First-principles data

HSE06 predicts that a Zn–Zn defect pair (Zn$_\text{Ga}$–Zn$_\text{Ga}$) in wurtzite GaN (charge -1, spin 1/2, about Cs symmetry, nucleus: Ga with 4 N at 1.93 to 1.95 Å, 1.93 Å from the atom with the most spin) has an e²qQ/h for ⁶⁹Ga of -3.12 MHz, an EFG asymmetry parameter η of 0.69, a ∫(ρ↑ − ρ↓) dV over the atom's Voronoi cell of -0.004 electrons, a s-orbital spin population in the atom's PAW sphere of -0.005 electrons, a p contribution to the site's PAW-sphere spin magnetisation of -0.010 electrons and a d-projected spin magnetization within the atom's PAW sphere of 0.008 electrons.

DD-PBE0 on HSE06 geometries gives a N–Ga defect pair (N$_\text{O}$–Ga$_\text{i}$) in β-Ga$_2$O$_3$ (space group C2/m) (charge +1, spin 1/2, on the O site with 3 Ga at a mean 1.87 Å, about Cs symmetry, nucleus: Ga with 3 O at 1.85 to 1.95 Å, 1 N at 1.96 Å and 1 Ga at 2.52 Å, part of the defect and with the most spin) (remark: this charge is never the stable one) an e²qQ/h for ⁶⁹Ga of -30.9 MHz and a ∫(ρ↑ − ρ↓) dV over the atom's Voronoi cell of 0.257 electrons.